Computed values

Task: estimate the PBEsol result for hexagonal close-packed strontium.
Answer: mass density 2.785 g cm⁻³, avg. NN distance rNN 4.175 Å, unit-cell edge length a 4.175 Å, lattice parameter c 6.923 Å and shortest interatomic distance involving Sr 4.175 Å
Experimentally, Sr (P63/mmc) has a density of 2.55 g/cm³ (hcp, 521 K, X-ray) and a = 4.32, c = 7.06 Å (hcp, higher-temperature allotrope).

Task: estimate the PW91 result for InBN2 (space group P3m1).
Answer: hole effective mass mh* harmonically averaged over directions 0.361 m₀

Task: estimate the HSEsol result for wurtzite InN (space group P63mc) (-1% uniaxial strain along [0001]).
Answer: computed Eg (direct) 0.731 eV
In the lab, unstrained InN (P63mc) shows a band gap of 0.7 eV (300 K, direct).

Task: estimate the PBE+U result for LiBa5V4O15 (space group P1).
Answer: unit-cell edge length a 5.748 Å, b-axis lattice constant 5.763 Å and lattice parameter c 12.24 Å